The Mn_Si defect in 3C-SiC (q = +1, S = 2/2, without phonon–carrier scattering, n_def = 1×10²⁰ cm⁻³) was studied in r2SCAN + T-matrix and Boltzmann transport (remark: this method missed its lab check on dopants that give free carriers; the defect's scattering is probably a little low; leaves out scattering by the defect's spin or reorientation; may not be converged in the phonon mesh), where its phonon thermal conductivity kph at 300 K for a Casimir length of 20 nm equals 30.2 W/m-K, its phonon thermal conductivity kph at 300 K for a Casimir length of 100 nm equals 67.8 W/m-K and its phonon thermal conductivity kph at 300 K for a Casimir length of 1000 nm equals 129 W/m-K.